According to derived from r2SCAN and from the RPA on formation and cohesion (on r2SCAN's orbitals), PtIn₆Ga₂O₈ in Fm3̄m has a RPA formation energy minus that of the density functional of -0.01 eV per atom.